Simulation summary

With LAK on r2SCAN geometries, we obtain for a Zn atom (neighbours O at 1.95, 1.98, 1.98 and 1.99 Å; H at 1.94 Å; nearest metal Ga at 2.95 Å; 1.94 Å from the defect) at interstitial H (charge 0; as H on metal; nearest metals Zn at 1.8 Å, Zn at 1.9 Å, Ga at 2.5 Å, Zn at 2.8 Å and Ga at 3.2 Å) in a-InGaZnO₄ (cooling rate 3 K/ps) (remark: a learned potential made the glass; the structure isn't a minimum in HSE06; this form is never the stable one in HSE06) a s-projected atomic spin population (PAW sphere) of -0.006 electrons, a p-orbital spin population in the atom's PAW sphere of -0.002 electrons and a d spin density integrated over the atom's PAW sphere of 0.060 electrons.
With HSE06 on r2SCAN geometries, we obtain for a Ga atom (neighbours O at 1.94, 1.96, 1.97, 2.02 and 2.24 Å; H at 1.65 Å; nearest metal Ga at 2.94 Å; 1.65 Å from the defect) at an O vacancy holding one H (charge 0; as H on metal; the missing O was bonded to 3 Ga; nearest metals Ga at 1.7 Å, Ga at 1.8 Å, Ga at 1.9 Å, Ga at 3.3 Å and Ga at 3.3 Å) in amorphous Ga2O3 (remark: a learned potential made the glass; this form is never the stable one in HSE06) a s-projected atomic spin population (PAW sphere) of 0.029 electrons, a p-orbital spin population in the atom's PAW sphere of 0.027 electrons and a d spin density integrated over the atom's PAW sphere of 0.007 electrons.
Calculations on a Zn atom (neighbours O at 1.91, 1.92, 2.01 and 2.02 Å; nearest metal Ga at 2.94 Å; 3.72 Å from the defect) at an O vacancy holding one H (charge 0; as H on metal; the missing O was bonded to 2 Ga and 2 Zn; nearest metals Ga at 1.8 Å, Ga at 1.8 Å, Zn at 2.3 Å, Zn at 2.3 Å and Zn at 3.5 Å) in amorphous gallium zinc oxide with an atomic Ga:Zn ratio of 1:1 with LAK on r2SCAN geometries (remark: a learned potential made the glass; this form is never the stable one in HSE06) yield a s-projected atomic spin population (PAW sphere) of 0.003 electrons, a p-orbital spin population in the atom's PAW sphere of 0.003 electrons and a d spin density integrated over the atom's PAW sphere of 0.002 electrons.
Calculations on an O atom (neighbours Ga at 1.88 Å (which has 4 O), In at 2.08 Å (6 O), In at 2.16 Å (5 O); 3.24 Å from the defect) at an O vacancy holding two H (charge +1; as H2; the missing O was bonded to 1 In, 2 Ga and 1 Zn; nearest metals Ga at 2.1 Å, Ga at 2.3 Å, In at 2.4 Å, Zn at 2.8 Å and Ga at 3.4 Å) in amorphous In-Ga-Zn oxide (In:Ga:Zn = 2:3:1) with LAK on r2SCAN geometries (remark: a learned potential made the glass; this form is never the stable one in HSE06) yield a s-projected atomic spin population (PAW sphere) of 0.011 electrons and a p-orbital spin population in the atom's PAW sphere of 0.044 electrons.
Calculations on an O atom (neighbours Zn at 1.93 Å (which has 3 O), Zn at 2.03 Å (4 O), Zn at 2.07 Å (3 O), Zn at 2.14 Å (4 O); 3.1 Å from the defect) at an O vacancy holding one H (charge 0; as H on metal; the missing O was bonded to 4 Zn; nearest metals Zn at 1.7 Å, Zn at 2.1 Å, Zn at 2.2 Å, Zn at 2.7 Å and Ga at 3.2 Å) in amorphous gallium zinc oxide with an atomic Ga:Zn ratio of 1:5 with LAK on r2SCAN geometries (remark: a learned potential made the glass; it may ionize in a larger cell; this form is never the stable one in HSE06) yield a s-projected atomic spin population (PAW sphere) of 0.013 electrons and a p-orbital spin population in the atom's PAW sphere of 0.038 electrons.
With r2SCAN meta-GGA, we obtain for a Ga atom (neighbours O at 1.82, 1.84, 1.87 and 1.89 Å; nearest metal Zn at 2.96 Å; 6.97 Å from the defect) at an O vacancy (charge +1; the missing O was bonded to 2 Ga and 1 Zn; nearest metals Zn at 2.0 Å, Ga at 2.3 Å, Ga at 2.4 Å, Ga at 3.0 Å and In at 3.4 Å) in amorphous oxide with a metal composition of In:Ga:Zn = 1:3:2 (remark: a learned potential made the glass; this form is never the stable one in HSE06) a s-projected atomic spin population (PAW sphere) of 0.002 electrons, a p-orbital spin population in the atom's PAW sphere of 0.001 electrons and a d spin density integrated over the atom's PAW sphere of 0.001 electrons.